Computed values

Li$_{2}$N$_{2}$Sn (P$\bar{3}$m1), [0001]–[1$\bar{1}$00] shear strain: +2.25% by r²SCAN+rVV10 (remark: without LO-TO splitting) → highest Γ-point phonon frequency 598 1/cm
S$_{2}$W, isolated sheet, -1% in-plane biaxial strain by GFN1-xTB (tight binding) (remark: without LO-TO splitting) → highest Γ-point phonon frequency 456 1/cm
BiSb$_{7}$ (R3m) by DFT-LDA (remark: without LO-TO splitting) → highest Γ-point phonon frequency 147 1/cm
AlAuCu$_{2}$ (Fm$\bar{3}$m), at 5 gigapascals by DFT (PBEsol) (remark: without LO-TO splitting) → highest Γ-point phonon frequency 258 1/cm
delta1-MoN by DFT (PBE) (remark: without LO-TO splitting) → highest Γ-point phonon frequency 479 1/cm
N$_{3}$Ta$_{2}$W (R32) by DFT-LDA (remark: without LO-TO splitting) → highest Γ-point phonon frequency 588 1/cm
ordered Hg$_{0.5}$Cd$_{0.5}$S$_{0.5}$Se$_{0.5}$ (Pmm2) by revPBE (remark: without LO-TO splitting) → highest Γ-point phonon frequency 226 1/cm
AgAlSTe (Pmm2) by DFT (PBEsol) (remark: without LO-TO splitting) → highest Γ-point phonon frequency 331 1/cm